* 4H-SiC(10-10) surface, slab thickness 10.7 Å, H-passivated: DFT-PBE conduction band minimum below the vacuum level 2.43 eV
* rhombohedral BiP(11-20) surface [R3m, No. 160], thickness t = 6.1 Å: SCAN conduction band minimum below the vacuum level 4.37 eV
* orthorhombic ordered Sn0.5Ge0.5Se(110) surface [Cmc2_1, No. 36], thickness t = 4.2 Å: DFT (r2SCAN) conduction band minimum below the vacuum level 4.18 eV
* Si2GeSn [P3m1], (11-20) surface, 6.2 Å film, hydrogen-capped: DFT-PBE conduction band minimum below the vacuum level 3.11 eV
* SnPtSSe3, sheet: DFT-PBEsol (remark: doubtful) conduction band minimum below the vacuum level 4.79 eV
* In2Ga2AlSb5 [R3m], (11-20) surface, 6.8 Å film: hybrid DFT (HSE06) conduction band minimum below the vacuum level 4.37 eV
* MgCd2SeTe2 [P3m1], (11-20) surface, 6.7 Å film: DFT (LDA) conduction band minimum below the vacuum level 4.03 eV
* 2H-SnS2 [P-3m1, No. 164], sheet, 4-layer-thick film: PBE+D3 conduction band minimum below the vacuum level 5.22 eV; vs experimental value: SnS2 (P-3m1): electron affinity 4.16 eV (single crystal, 300 K, slight surface contamination, possible band bending, XPS and IPES)
* ordered Cd0.5Hg0.5S, (11-20) film, around 8 angstroms thick, outermost sulfur swapped out for selenium: revPBE conduction band minimum below the vacuum level 4.21 eV
* Cd5SeTe4 [R3m], (11-20) surface, 9.2 Å film: DFT-PBE conduction band minimum below the vacuum level 4.05 eV
* Sb2Se2Te, sheet: DFT-PBEsol conduction band minimum below the vacuum level 4.87 eV
* orthorhombic FeAsCl(010) surface [Pmn2_1, No. 31], thickness t = 17.2 Å: DFT-PBE (remark: doubtful) conduction band minimum below the vacuum level 4.64 eV
* monoclinic NaBiO2(001) surface [P2_1/m, No. 11], thickness t = 12.9 Å: DFT (r2SCAN) (remark: doubtful: the cells may differ in a second way, such as a distortion that only some of them made, so their differences needn't come from the stated change) conduction band minimum below the vacuum level 1.80 eV
* rhombohedral Zn2PI [R3m, No. 160], sheet, 2-layer-thick film: r²SCAN+D3(BJ) (remark: doubtful) conduction band minimum below the vacuum level 2.57 eV
* SnSi3 [R3m], (11-20) surface, 4.1 Å film, hydrogen-capped: HSE06@PBE conduction band minimum below the vacuum level 2.78 eV
* rhombohedral SnBiSbTe4 [R3m, No. 160], sheet, 1 monolayer: hybrid DFT (HSE06) (remark: doubtful) conduction band minimum below the vacuum level 4.30 eV